DFT results

Formula & Symmetry & System & Functional & Remark & Result & observed \\
\hline
MoNbO$_6$V$_2$ & #146 & - & PBEsol & doubtful & cell parameter a 4.838 Å; c-axis lattice parameter 15.24 Å; mass density 6.237 g/cc; average nearest-neighbor distance 2.005 Å & - \\
CoCs$_2$O$_7$P$_2$ & #113 & - & PBE+U & - & volume per atom 18 A^3/atom & - \\
AlGaPSb & #160 & - & PBE & without LO-TO splitting & highest optical phonon frequency at Γ 362 cm⁻¹ & - \\
Ge$_3$Si$_7$ & #8 & -1.2% uniaxial deformation along [100] & Tersoff (force field) & - & volume per atom 21 A^3/atom & - \\
w-AlN & - & - & HSEsol & - & calculated band gap E$_g$ 5.5 eV & band gap 6.2 eV (wurtzite, 298 K) \\
SbVTe4 & P-6m2 & - & r2SCAN & - & density of states N(E) averaged over approximately E$_F$ ± 0.2 eV 0.384 states/eV per atom; spin polarisation near the Fermi level 22.24 %; largest on-site spin moment 1.272 μB & - \\
BrCl$_5$Cs$_2$Pb$_2$ & #65 & - & PBE & - & electron effective mass m* 0.27 mₑ & - \\
CaO$_4$SrV & #107 & -1.6% uniaxial deformation along [001] & PBEsol & - & calculated band gap E$_g$ 0.0 eV & - \\
La$_4$LuO$_{12}$Sc$_3$ & #2 & uniaxial ε_[001] = +2%, ε$_⊥$ = 0 & HSE06 & - & calculated smallest valence-to-conduction band gap at the same k-point 5.856 eV & - \\
S$_3$Se$_3$Ti$_2$Zr & #156 & constrained to the Hf$_2$ZrS$_3$Se$_3$ lattice & PBE+D3(BJ) & - & average nearest-neighbor distance 2.558 Å; average nearest-neighbor distance at the 6-coordinate Ti site 2.538 Å & - \\
rock-salt PbTe & Fm-3m & -1.5% uniaxial strain along [111] & GFN1-xTB (tight binding) & - & lowest zone-centre optic mode frequency (negative when imaginary) -25.21 cm⁻¹ & - \\
CoCuNb & #74 & uniaxial ε_[001] = +2.4%, ε$_⊥$ = 0 & PBEsol & - & density of states N(E) averaged over approximately E$_F$ ± 0.2 eV 1.302 states/eV per atom; spin polarisation near the Fermi level 6.97 %; largest on-site spin moment 0.274 μB; strain energy 6.567 meV/atom; longitudinal stress in uniaxial tension (+) or compression (−) 7.072 GPa & - \\
Hf$_2$KLaO$_6$ & #25 & - & r2SCAN & - & volume per atom 14 A^3/atom & - \\
AlCuNb$_2$ & #47 & - & PBEsol & - & lowest zone-centre optic mode frequency (negative when imaginary) 111.7 cm⁻¹ & - \\
Al$_2$GaP$_3$ & #9 & - & PBEsol & - & shortest center-to-vertex distance in the P coordination polyhedron 2.358 Å; distance from P to its farthest first-shell neighbor 2.368 Å & - \\
AgCuS & Cmcm & +2.25% biaxial strain in the (100) plane & PET-MAD-S 1.6 (machine-learned potential) & - & strain energy 1.897 meV/atom; mean in-plane normal stress in the tension-positive convention 0.701 GPa & - \\